Calculated properties

formula, symmetry, method, remark, formation energy [eV/atom]
W2VN3, "P-6, #174", PET-OMat-S (machine-learned potential), -, -0.5
TiWO5, "Amm2, #38", vdW-DF-C09, -, -2.7
In5GaN6, "Cm, #8", DFT-PBE, -, 0.1
CuAlTe2, R-3m, PET-OMAD-S (machine-learned potential), -, -0.1
ordered Mg0.5Zn0.5O, "P3m1, #156", DFT (r2SCAN), doubtful: it includes the strain energy of another functional's geometry, -2.3
Ba2CuTe3, "P-6, #174", PW91, -, -0.8
BiRuO3, "R3c, #161", LAK, doubtful: it includes the strain energy of another functional's geometry, -1.2
YScAl2O6, P-3m1, DFT-PBEsol, -, -3.4
ZnSnO2, Imma, rev-vdW-DF2, -, -1.3
Ge2V2Te5, "P3m1, #156", vdW-DF-C09, doubtful: it includes the strain energy of another functional's geometry, -0.1
Mo2Co3Pd3, "Pmmm, #47", DFT-PBEsol, -, 0.1
Fe2Co2Pt, R3m, AM05, doubtful: it includes the strain energy of another functional's geometry, 0.1